r2SCAN predicts that ordered Na₀.₅Li₀.₅Zn₂Ta₂F₁₅ in P2/c has a net magnetization of 0.0 μB per atom. r2SCAN predicts that RbTaSb₂ in C2/c has a net magnetization of 0.0 μB per atom. r2SCAN predicts that CuSbTe in P-3m1 has a net magnetization of 0.0 μB per atom. r2SCAN+rVV10 gives Ti₂O₃F₂ in Cmmm a net magnetization of 0.0 μB per atom. r2SCAN predicts that Ag3As2O7 in Pnma has a net magnetization of 0.1 μB per atom. r2SCAN+rVV10 predicts that WTeS in Cmc2₁ has a net magnetization of 0.0 μB per atom. r2SCAN+rVV10 predicts that Zr5TlB8Bi in P-6m2 has a net magnetization of 0.0 μB per atom. rev-vdW-DF2 gives FrCsS in P4/nmm a net magnetization of 0.0 μB per atom. r2SCAN gives Co₃Be₂Si in P-3m1 a net magnetization of 0.0 μB per atom. PBEsol predicts that α-Y2Si2O7 in P-1 has a net magnetization of 0.0 μB per atom. r2SCAN+rVV10 predicts that ordered Ba₀.₅Sr₀.₅Si₂ in Pnma has a net magnetization of 0.0 μB per atom. r2SCAN gives Ta4PtZn2 in P6222 a net magnetization of 0.0 μB per atom. r2SCAN predicts that LuScMg₄Rh₄ in P4/mmm has a net magnetization of 0.0 μB per atom. r2SCAN predicts that Hf₂PdPtAlSb in R3m has a net magnetization of 0.0 μB per atom. r2SCAN+rVV10 gives ordered BeGe₀.₅Si₀.₅As₂ in C2 a net magnetization of 0.0 μB per atom. r2SCAN predicts that NdZnAsO in R-3m (remark: 4f moments left out) has a net magnetization of 0.0 μB per atom. r2SCAN gives Nb₃Mo₃Hg in P4/nmm (remark: the magnetic order is undecided) a net magnetization of 0.0 μB per atom. r2SCAN+rVV10 predicts that KSr₂Ni₅Ge₅ in Amm2 has a net magnetization of 0.0 μB per atom. r2SCAN predicts that Zr2B2Cl in P63/mmc has a net magnetization of 0.0 μB per atom. r2SCAN+rVV10 gives Ca2N in Pa-3 a net magnetization of 0.0 μB per atom. HSE06 predicts that PbSi₂O₅ in Pnna has a net magnetization of 0.0 μB per atom. r2SCAN gives B₁₁C₁₂N₉ in Pm a net magnetization of 0.0 μB per atom. r2SCAN gives Zn₇BeTeSe₇ in P1 a net magnetization of 0.0 μB per atom. r2SCAN+rVV10 predicts that Th2CBr in R-3m has a net magnetization of 0.0 μB per atom.